crystal & symmetry & theory & result \\
\hline
Ba2Cu2HfS5 & C2/m & r²SCAN & r.m.s. amplitude of vibration of barium parallel to the a axis at 298 K 0.106 Å; RMS atomic displacement (Ba, b axis, 298 K) 0.088 Å; 298 K rms displacement ⟨u_c²⟩^(1/2) of barium atoms 0.132 Å; r.m.s. amplitude of vibration of copper parallel to the a axis at 298 K 0.110 Å; RMS atomic displacement (Cu, b axis, 298 K) 0.124 Å; 298 K rms displacement ⟨u_c²⟩^(1/2) of copper atoms 0.107 Å \\
K2MnS2 & Ibam & r²SCAN+rVV10 & r.m.s. amplitude of vibration of potassium parallel to the a axis at 298 K 0.153 Å; RMS atomic displacement (K, b axis, 298 K) 0.149 Å; 298 K rms displacement ⟨u_c²⟩^(1/2) of potassium atoms 0.141 Å; r.m.s. amplitude of vibration of manganese parallel to the a axis at 298 K 0.119 Å; RMS atomic displacement (Mn, b axis, 298 K) 0.126 Å; 298 K rms displacement ⟨u_c²⟩^(1/2) of manganese atoms 0.108 Å \\
LiTbSe2 & R-3m & r²SCAN & 298 K rms displacement ⟨u_c²⟩^(1/2) of lithium atoms 0.189 Å; rms displacement of Li perpendicular to c at 298 K 0.212 Å; 298 K rms displacement ⟨u_c²⟩^(1/2) of terbium atoms 0.110 Å; rms displacement of Tb perpendicular to c at 298 K 0.086 Å; 298 K rms displacement ⟨u_c²⟩^(1/2) of selenium atoms 0.097 Å; rms displacement of Se perpendicular to c at 298 K 0.094 Å \\
Bi3InTe6 & R3m & r²SCAN+rVV10 & 298 K rms displacement ⟨u_c²⟩^(1/2) of bismuth atoms 0.133 Å; rms displacement of Bi perpendicular to c at 298 K 0.111 Å; 298 K rms displacement ⟨u_c²⟩^(1/2) of indium atoms 0.169 Å; rms displacement of In perpendicular to c at 298 K 0.137 Å; 298 K rms displacement ⟨u_c²⟩^(1/2) of tellurium atoms 0.120 Å; rms displacement of Te perpendicular to c at 298 K 0.112 Å \\
SrBiCuSe3 & P2_1/m & r²SCAN+rVV10 & r.m.s. amplitude of vibration of strontium parallel to the a axis at 298 K 0.112 Å; RMS atomic displacement (Sr, b axis, 298 K) 0.095 Å; 298 K rms displacement ⟨u_c²⟩^(1/2) of strontium atoms 0.116 Å; r.m.s. amplitude of vibration of bismuth parallel to the a axis at 298 K 0.108 Å; RMS atomic displacement (Bi, b axis, 298 K) 0.098 Å; 298 K rms displacement ⟨u_c²⟩^(1/2) of bismuth atoms 0.117 Å \\
BaSrMgSi2O7 & P2_1 & r²SCAN & r.m.s. amplitude of vibration of barium parallel to the a axis at 298 K 0.085 Å; RMS atomic displacement (Ba, b axis, 298 K) 0.085 Å; 298 K rms displacement ⟨u_c²⟩^(1/2) of barium atoms 0.086 Å; r.m.s. amplitude of vibration of strontium parallel to the a axis at 298 K 0.085 Å; RMS atomic displacement (Sr, b axis, 298 K) 0.092 Å; 298 K rms displacement ⟨u_c²⟩^(1/2) of strontium atoms 0.085 Å \\
ZnCoP2O7 & P21/c & r²SCAN+U & r.m.s. amplitude of vibration of phosphorus parallel to the a axis at 298 K 0.063 Å; RMS atomic displacement (P, b axis, 298 K) 0.066 Å; 298 K rms displacement ⟨u_c²⟩^(1/2) of phosphorus atoms 0.067 Å; r.m.s. amplitude of vibration of oxygen parallel to the a axis at 298 K 0.089 Å; RMS atomic displacement (O, b axis, 298 K) 0.086 Å; 298 K rms displacement ⟨u_c²⟩^(1/2) of oxygen atoms 0.095 Å \\
NaAl(CO3)(OH)2 & Imma & r²SCAN & r.m.s. amplitude of vibration of sodium parallel to the a axis at 298 K 0.126 Å; RMS atomic displacement (Na, b axis, 298 K) 0.148 Å; 298 K rms displacement ⟨u_c²⟩^(1/2) of sodium atoms 0.121 Å; r.m.s. amplitude of vibration of aluminum parallel to the a axis at 298 K 0.069 Å; RMS atomic displacement (Al, b axis, 298 K) 0.100 Å; 298 K rms displacement ⟨u_c²⟩^(1/2) of aluminum atoms 0.082 Å \\
Y4Zr3O12 & P1 & r²SCAN & r.m.s. amplitude of vibration of oxygen parallel to the a axis at 298 K 0.075 Å; RMS atomic displacement (O, b axis, 298 K) 0.080 Å; 298 K rms displacement ⟨u_c²⟩^(1/2) of oxygen atoms 0.078 Å \\
α-KErW2O8 & - & r²SCAN & r.m.s. amplitude of vibration of tungsten parallel to the a axis at 298 K 0.068 Å; RMS atomic displacement (W, b axis, 298 K) 0.065 Å; 298 K rms displacement ⟨u_c²⟩^(1/2) of tungsten atoms 0.065 Å; r.m.s. amplitude of vibration of oxygen parallel to the a axis at 298 K 0.094 Å; RMS atomic displacement (O, b axis, 298 K) 0.088 Å; 298 K rms displacement ⟨u_c²⟩^(1/2) of oxygen atoms 0.089 Å \\
Ca2AlGeP & P21/m & r²SCAN & r.m.s. amplitude of vibration of germanium parallel to the a axis at 298 K 0.102 Å; RMS atomic displacement (Ge, b axis, 298 K) 0.097 Å; 298 K rms displacement ⟨u_c²⟩^(1/2) of germanium atoms 0.100 Å; r.m.s. amplitude of vibration of phosphorus parallel to the a axis at 298 K 0.140 Å; RMS atomic displacement (P, b axis, 298 K) 0.095 Å; 298 K rms displacement ⟨u_c²⟩^(1/2) of phosphorus atoms 0.092 Å \\
TaPd2 & Immm & r²SCAN & r.m.s. amplitude of vibration of tantalum parallel to the a axis at 298 K 0.079 Å; RMS atomic displacement (Ta, b axis, 298 K) 0.063 Å; 298 K rms displacement ⟨u_c²⟩^(1/2) of tantalum atoms 0.063 Å; r.m.s. amplitude of vibration of palladium parallel to the a axis at 298 K 0.075 Å; RMS atomic displacement (Pd, b axis, 298 K) 0.073 Å; 298 K rms displacement ⟨u_c²⟩^(1/2) of palladium atoms 0.064 Å \\
ScFe2Si2 & Pbcm & r²SCAN & r.m.s. amplitude of vibration of scandium parallel to the a axis at 298 K 0.063 Å; RMS atomic displacement (Sc, b axis, 298 K) 0.069 Å; 298 K rms displacement ⟨u_c²⟩^(1/2) of scandium atoms 0.063 Å; r.m.s. amplitude of vibration of iron parallel to the a axis at 298 K 0.061 Å; RMS atomic displacement (Fe, b axis, 298 K) 0.057 Å; 298 K rms displacement ⟨u_c²⟩^(1/2) of iron atoms 0.060 Å \\
orthorhombic PdSe2 & - & r²SCAN+rVV10 & r.m.s. amplitude of vibration of palladium parallel to the a axis at 298 K 0.079 Å; RMS atomic displacement (Pd, b axis, 298 K) 0.079 Å; 298 K rms displacement ⟨u_c²⟩^(1/2) of palladium atoms 0.167 Å; r.m.s. amplitude of vibration of selenium parallel to the a axis at 298 K 0.090 Å; RMS atomic displacement (Se, b axis, 298 K) 0.087 Å; 298 K rms displacement ⟨u_c²⟩^(1/2) of selenium atoms 0.137 Å \\
CrMoSiO6 & P42nm & r²SCAN+U & 298 K rms displacement ⟨u_c²⟩^(1/2) of chromium atoms 0.049 Å; rms displacement of Cr perpendicular to c at 298 K 0.050 Å; 298 K rms displacement ⟨u_c²⟩^(1/2) of molybdenum atoms 0.045 Å; rms displacement of Mo perpendicular to c at 298 K 0.049 Å; 298 K rms displacement ⟨u_c²⟩^(1/2) of silicon atoms 0.051 Å; rms displacement of Si perpendicular to c at 298 K 0.054 Å \\
ZnSeO3·H2O & P21/c & r²SCAN+rVV10 & r.m.s. amplitude of vibration of selenium parallel to the a axis at 298 K 0.095 Å; RMS atomic displacement (Se, b axis, 298 K) 0.106 Å; 298 K rms displacement ⟨u_c²⟩^(1/2) of selenium atoms 0.089 Å; r.m.s. amplitude of vibration of oxygen parallel to the a axis at 298 K 0.106 Å; RMS atomic displacement (O, b axis, 298 K) 0.140 Å; 298 K rms displacement ⟨u_c²⟩^(1/2) of oxygen atoms 0.101 Å \\